Computed values

PBEsol run on La2Au2Ga (P4/mbm, tetragonal), Y atom occupying a La lattice site (Y_La), site fraction 1/12 finished: density of states within about 0.4 eV of the Fermi level = 0.695 states/eV per atom